Task: estimate the r2SCAN+rVV10 result for RuO4 adsorbed on a full inhibitor layer of trichloro(propyl)silane (bound by Si(nPr)Cl3 → SiC3H7Cl* + 2 Cl*; 1.3 per nm²), less one molecule per cell, on bare Ru(0001) (1.57 nm² cell).
Answer: minimum O(molecule)–Ru(surface) distance 1.90 Å, shortest Ru–Ru distance between the molecule and the surface 2.55 Å, vertical distance of the precursor's Ru above the undisturbed layer's highest heavy atom -1.1 Å and sum of the Bader net atomic charges over the adsorbed molecule -1.56 e